Simulation summary

Bi3InTe6 (Cmc21) by PET-OMat-S (machine-learned potential) => polycrystalline shear modulus in the Voigt-Reuss-Hill approximation 7.03 GPa, polycrystalline Young's modulus (Hill) 19.10 GPa, VRH Poisson's ratio 0.359, longitudinal wave velocity of the polycrystalline aggregate 2.172 km s⁻¹, aggregate shear-wave velocity V_S 1.019 km s⁻¹, Debye characteristic temperature from elastic data 102.5 K
Ba3 O7 Ta2 (I4/mmm) by SevenNet-0 (machine-learned potential) => polycrystalline shear modulus in the Voigt-Reuss-Hill approximation 49.77 GPa, polycrystalline Young's modulus (Hill) 129.3 GPa, elastic stiffness constant C11 212.8 GPa, elastic stiffness constant C12 57.20 GPa, elastic stiffness constant C13 66.77 GPa, elastic stiffness constant C33 163.1 GPa
Ag1 Ga2 In2 Li2 Na1 S8 (C2) by PET-OMAD-S (machine-learned potential) => polycrystalline shear modulus in the Voigt-Reuss-Hill approximation 15.15 GPa, polycrystalline Young's modulus (Hill) 40.84 GPa, highest zone-center phonon frequency of the computed cell 350.3 cm⁻¹, formation energy referenced to the I-4 phases of NaLiInGaS4 and LiAgInGaS4 3.296 meV/atom, VRH Poisson's ratio 0.347, longitudinal wave velocity of the polycrystalline aggregate 4.263 km s⁻¹
Ag12 Al1 Ga5 (P-62m) by PET-OMat-S (machine-learned potential) => polycrystalline shear modulus in the Voigt-Reuss-Hill approximation 28.83 GPa, polycrystalline Young's modulus (Hill) 77.51 GPa, elastic stiffness constant C11 128.6 GPa, elastic stiffness constant C12 67.75 GPa, elastic stiffness constant C13 56.57 GPa, elastic stiffness constant C33 128.4 GPa
Al1 Au2 Y3 (P4/mmm) by PET-MAD-S 1.6 (machine-learned potential) => polycrystalline shear modulus in the Voigt-Reuss-Hill approximation 32.91 GPa, polycrystalline Young's modulus (Hill) 86.39 GPa, elastic stiffness constant C11 113.8 GPa, elastic stiffness constant C12 61.77 GPa, elastic stiffness constant C13 57.72 GPa, elastic stiffness constant C33 109.8 GPa
As1 Cd1 P1 Sn1 (I2_12_12_1) by MACE-MPA-0 (machine-learned potential) => polycrystalline shear modulus in the Voigt-Reuss-Hill approximation 16.53 GPa, polycrystalline Young's modulus (Hill) 45.05 GPa, VRH Poisson's ratio 0.363, longitudinal wave velocity of the polycrystalline aggregate 3.900 km s⁻¹, aggregate shear-wave velocity V_S 1.808 km s⁻¹, Debye characteristic temperature from elastic data 200.4 K
Ga3SiCN3 (Pm) by r2SCAN => polycrystalline shear modulus in the Voigt-Reuss-Hill approximation 130.7 GPa, polycrystalline Young's modulus (Hill) 322.8 GPa, VRH Poisson's ratio 0.235, empirical-model Hv 19.73 GPa, longitudinal wave velocity of the polycrystalline aggregate 8.312 km s⁻¹, aggregate shear-wave velocity V_S 4.891 km s⁻¹
Ge1 Ru6 Si3 W2 (I4mm) by PET-OMat-S (machine-learned potential) => polycrystalline shear modulus in the Voigt-Reuss-Hill approximation 115.0 GPa, polycrystalline Young's modulus (Hill) 300.4 GPa, highest zone-center phonon frequency of the computed cell 379.2 cm⁻¹, formation energy referenced to the P4/mmm phases of WRu3Si2 and WRu3Ge2 9.659 meV/atom, VRH Poisson's ratio 0.306, longitudinal wave velocity of the polycrystalline aggregate 5.975 km s⁻¹
FeGe3 (P-1) by PBEsol => polycrystalline shear modulus in the Voigt-Reuss-Hill approximation 52.05 GPa, polycrystalline Young's modulus (Hill) 135.2 GPa, VRH Poisson's ratio 0.299, longitudinal wave velocity of the polycrystalline aggregate 4.945 km s⁻¹, aggregate shear-wave velocity V_S 2.649 km s⁻¹, Debye characteristic temperature from elastic data 354.6 K
As2 In5 P1 Sb2 (I-4m2) by PET-OMat-S (machine-learned potential) => polycrystalline shear modulus in the Voigt-Reuss-Hill approximation 22.14 GPa, polycrystalline Young's modulus (Hill) 56.90 GPa, elastic stiffness constant C11 77.19 GPa, elastic stiffness constant C12 20.42 GPa, elastic stiffness constant C13 34.77 GPa, elastic stiffness constant C33 62.63 GPa
C1 Ge4 Si2 Sn1 (P1) by GFN1-xTB (tight binding) => polycrystalline shear modulus in the Voigt-Reuss-Hill approximation 39.62 GPa, polycrystalline Young's modulus (Hill) 103.2 GPa, highest zone-center phonon frequency of the computed cell 677.3 cm⁻¹, formation energy referenced to the I-4 phases of SnGe5Si2 and SnC5Si2 68.05 meV/atom, VRH Poisson's ratio 0.302, empirical-model Hv 5.983 GPa
Co7 Ga3 (C2/m) by SevenNet-l3i5 (machine-learned potential) => polycrystalline shear modulus in the Voigt-Reuss-Hill approximation 53.22 GPa, polycrystalline Young's modulus (Hill) 145.5 GPa, VRH Poisson's ratio 0.367, longitudinal wave velocity of the polycrystalline aggregate 5.352 km s⁻¹, aggregate shear-wave velocity V_S 2.452 km s⁻¹, Debye characteristic temperature from elastic data 362.8 K